crystal  case  functional  remark  result
the gas-phase dissociation TiCl(OMe)3 → Ti(OMe)3 + Cl  -  ωB97M-V//ωB97X-D3(BJ)  not checked against measurements  BDE(0 K) 4.16 eV
SiHCl3* dissociation to SiCl3* + H* over the hexagonal MoSi2(10-11) surface with Si termination  -  r2SCAN+rVV10//rev-vdW-DF2  not checked against measurements  Δ_rE for separately adsorbed species -0.75 eV
a shorted capacitor of wurtzite Al0.67Sc0.33N (0001) between Ru-ended RuAl(001) electrodes  8 cation planes thick, ordered alloy with zigzag chains of the rarer cation, CsCl-type RuAl strained to fit the film, abrupt single-domain model, at the interface that the polarization points toward  r2SCAN+rVV10  not checked against measurements; the electrode is strained by up to 5.5%  number of contacts per unit area between film Sc and electrode Ru atoms 14.5 per nm²; closest Sc(film)···Ru(electrode) contact 2.52 Å; average Sc(film)–Ru(electrode) contact distance 2.96 Å
amorphous SiO2 with 4.1 OH per nm²  band of the O-H stretch of hydrogen-bonded OH bonded to Si (the lower in wavenumber of 2 such; one mode per cell) at the reacting site before the step O-H* + SiMe3(NMe2) → O-SiMe2(NMe2)* + CH4, 1.5 nm² cell  GGA-PBEsol  one small patch, and a learned potential made the glass  avg. bond length (stretching bonds) 1.000 Å
thermal ALD of RhAl on Al/Rh-terminated RhAl(110) from Rh(C2H4)2Cp, then AlH3(N(CH3)3)  doses: 10 Pa for 2 s then 100 Pa for 10 s, with 5 s purges  a mean-field microkinetic model on RPBE//rev-vdW-DF2 (worse than guessing on published processes)  this model missed its lab check; the model has no sink for the precursor's carbon, so any that stays limits growth; the cycles deposit an excess of the co-reactant's metal, with solid C favoured; the co-reactant alone keeps depositing its own metal  net Al deposition per ALD cycle at 100 °C 26 atoms/nm²; net Rh deposition per ALD cycle at 100 °C 0.00 atoms/nm²; net Al deposition per ALD cycle at 400 °C 1.1e+07 atoms/nm²; net Rh deposition per ALD cycle at 400 °C 0.00 atoms/nm²
product complex of the gas-phase protolysis MoCp(CO)2(NO) + HI → MoI(CO)2(NO) + CpH  singlet state  ωB97M-V//ωB97X-D3(BJ)  not checked against measurements  relative enthalpy ΔH at 298 K (isolated reactants taken as zero) 17.8 kJ/mol
Al0.67Sc0.33N in the flat-layer P6_3/mmc-type hexagonal structure (planarity imposed), 4.17% of cation sites occupied by La  fully relaxed, single Al30Sc16La2N48 SQS  r2SCAN+rVV10  -  effective coordination number of N 4.3; average length of bonds to N 2.023 Å
perovskite-type SrTiO3  (110) film, +0.5% epitaxial strain, P1 structure  DD-PBE0 on r2SCAN+rVV10 geometries  not checked against measurements; its symmetry isn't settled  calculated E_gap 3.43 eV
gas-phase dissociative ionization e⁻ + SiMe3Et → SiMe3 + C2H5⁺ + 2 e⁻  -  r2SCAN-D4//ωB97X-D3(BJ)  not checked against measurements  thermochemical reaction threshold ΔE(0 K) 11.69 eV
Cu(111) with Sb in a quarter of its top layer  -  GGA-PBEsol  the added element's arrangement is assumed  work function Φ 4.39 eV
a free-standing (112) film of 8 cation layers cut from tetragonal (P42/nmc) HfO2  indexed on a 3.6 × 3.6 × 5.2 Å cell, with 1 HF taken up on each face per 36 Å² cell  r2SCAN+rVV10  not checked against measurements; it may have no barrier to the lower form; only metastable  distance between cation planes 1 and 2, counting inward from the surface (average of top and bottom faces) 1.654 Å; distance between cation planes 2 and 3, counting inward from the surface (average of top and bottom faces) 1.864 Å; distance between cation planes 3 and 4, counting inward from the surface (average of top and bottom faces) 1.816 Å; distance between cation planes 4 and 5, counting inward from the surface (average of top and bottom faces) 1.787 Å
gas-phase dissociative electron attachment e⁻ + TaCl2(NMe2) → TaCl(NMe2) + Cl⁻  -  CCSD(T)//ωB97X-D3(BJ)  not checked against measurements; a ground state's spin is unsure  thermochemical reaction threshold ΔE(0 K) 1.28 eV